Simulation summary

According to r²SCAN, a neutral missing Bi atom in Sr6BiAl(BO3)6 (R-3, No. 148) (under bismuth-rich conditions) (remark: ends as Sr on Bi's site beside a vacancy of Sr) has a net magnetic moment change Δμ of 1 μB.

According to r²SCAN, SrAu2F8 (I422) has an abs(C<sub>Q</sub>) for Au of 300 MHz and an Au NQR frequency ν<sub>NQR</sub> (highest line) of 150 MHz.

At the r²SCAN level, AuSc<sub>6</sub>Se<sub>3</sub>S<sub>2</sub> (C2/m) shows a principal EFG component V<sub>zz</sub> at the Au site of 3.89 ×10²¹ V/m², a η of the EFG at Au of 0.45, an abs(C<sub>Q</sub>) for Au of 51.4 MHz and an Au NQR frequency ν<sub>NQR</sub> (highest line) of 26.6 MHz.

At the r2SCAN + SOC level, NiGePoO (P4/nmm) shows a μ₀M_spin of 0.05 T.

At the r2SCAN with HSE06 band edges level, La on Ba's site in pseudowollastonite-type BaGeO3 (C2/c) (site 8f at 0.09 0.24 0.5, in the growth that favours it most) shows an E<sub>f</sub>(q = +1, E<sub>F</sub> = E<sub>VBM</sub>) of -3.07 eV and an E<sub>f</sub>(q = -1, E<sub>F</sub> = E<sub>VBM</sub>) of 6.08 eV.

At the r²SCAN level, MgIr<sub>2</sub>Sn (P4/mmm) shows an abs(C<sub>Q</sub>) for Ir of 206 MHz and an Ir NQR frequency ν<sub>NQR</sub> (highest line) of 103 MHz.

At the r2SCAN + SOC level, V<sub>3</sub>CrRu<sub>4</sub> (Pmmm) shows a Cr orbital moment for magnetization along the b axis of -0.003 μB and an orbital contribution to the Cr magnetic moment with spins oriented along the a axis of 0.007 μB.

According to HSE06 + SOC, Ca2CdP2 (Cmc21) has a 900 K conductivity-to-relaxation-time ratio (undoped) of 2.6e-05 ×10¹⁸ per Ω m s.

At the HSE06 + SOC level, holes in Tl<sub>2</sub>SnCl<sub>6</sub> (Fm-3m) shows a Seebeck coefficient at 900 K and a carrier concentration of 1e+18 cm⁻³ of 768 μV K⁻¹, a Seebeck coefficient at 900 K and a carrier concentration of 1e+19 cm⁻³ of 570 μV K⁻¹, a Seebeck coefficient at 900 K and a carrier concentration of 1e+20 cm⁻³ of 373 μV K⁻¹ and a Seebeck coefficient at 900 K and a carrier concentration of 1e+21 cm⁻³ of 190 μV K⁻¹.

At the r2SCAN with HSE06 band edges level, a substitutional W impurity at the Nb site in Sr<sub>2</sub>AlNbO<sub>6</sub> (Fm-3m) (remark: further charges may be stable) shows a zero-phonon transition energy for hole capture by the q = 0 defect of 3.78 eV.

According to r²SCAN, GdAuAl4Ge2 (R-3m) has an abs(C<sub>Q</sub>) for Au of 93.3 MHz and an Au NQR frequency ν<sub>NQR</sub> (highest line) of 46.6 MHz.

At the r2SCAN+rVV10 with HSE06 band edges level, a MgIn<sub>2</sub>S<sub>4</sub>(100) [Fd-3m]/NiSi<sub>3</sub>P<sub>4</sub>(100) [I-42m] junction (remark: this method missed its lab check) shows an E<sub>v</sub>(MgIn<sub>2</sub>S<sub>4</sub>) - E<sub>v</sub>(NiSi<sub>3</sub>P<sub>4</sub>) of -0.80 eV and an E<sub>c</sub>(MgIn<sub>2</sub>S<sub>4</sub>) - E<sub>c</sub>(NiSi<sub>3</sub>P<sub>4</sub>) of 1.02 eV.

At the r²SCAN level, Sr<sub>2</sub>RhIr (Amm2) shows a visible transmittance T<sub>vis</sub> at a film thickness of 10 nm of 35 %.

According to r2SCAN+rVV10 shifted to the HSE06 gap, NaAg<sub>2</sub>SnF<sub>8</sub> (P2/m) has a direct absorption coefficient at 589 nm of 1.2 per μm and an ideal PCE at 0.5 μm absorber thickness (direct transitions only) of 16.6 %.

At the r2SCAN + SOC level, Cr3Se8 (R-3) shows a magneto-crystalline anisotropy energy density K<sub>MCA</sub> of 0.60 MJ/m³, a MAE of 0.29 meV per magnetic atom, an anisotropy field of 3.7 T, a magnetic hardness parameter √(K/(μ₀M_s²)) of 2.15 and an upper bound on (BH)_max of 33 kJ/m³.

At the r²SCAN level, AcPtAl<sub>2</sub>Ge (I4mm) shows a principal EFG component V<sub>zz</sub> at the Pt site of -1.40 ×10²¹ V/m² and a η of the EFG at Pt of 0.00.

According to r2SCAN with HSE06 band edges, a native O interstitial in spinel ZnIn<sub>2</sub>O<sub>4</sub> has a (2+/+) double donor level above the valence band of 0.44 eV.

According to r²SCAN, HfCoIn (Cmcm) has a Néel point of 292 K and a speed of the fastest magnons of 98 km/s.

At the r²SCAN level, BiTiSbO6 (P-31c) (at 300 K) shows a phonon frequency below which 50% of the heat is carried for a grain size of 100 nm of 97 cm⁻¹ and a phonon frequency below which 90% of the heat is carried for a grain size of 100 nm of 379 cm⁻¹.

According to r²SCAN, Ta5W2 (R-3m) has an energy of the lowest-lying plasmon of 20.83 eV and a hyperbolic spectral bandwidth Δ(ħω) of 0.00 eV.

According to r2SCAN+rVV10, HgS (P6<sub>3</sub>/m) has a principal EFG component V<sub>zz</sub> at the Hg site of 47.6 ×10²¹ V/m², a η of the EFG at Hg of 0.33, an abs(C<sub>Q</sub>) for Hg of 445 MHz and a Hg NQR frequency ν<sub>NQR</sub> (highest line) of 227 MHz.

At the r2SCAN shifted to the HSE06 gap level, YHfIrO6 (P-31c) shows a direct absorption coefficient at 589 nm of 22 per μm.

According to r2SCAN+rVV10 with HSE06 band edges, a PbS(110) [Fm-3m]/BaTe<sub>2</sub>(101) [I4/mcm] junction (remark: this method missed its lab check) has an E<sub>v</sub>(PbS) - E<sub>v</sub>(BaTe<sub>2</sub>) of 0.05 eV and an E<sub>c</sub>(PbS) - E<sub>c</sub>(BaTe<sub>2</sub>) of -0.70 eV.

At the DD-RSH-CAM level, the Zn interstitial in anatase TiO<sub>2</sub> (I4<sub>1</sub>/amd) (remark: further charges may be stable) shows a classical barrier for nonradiative hole capture in charge state +1 of 2.84 eV.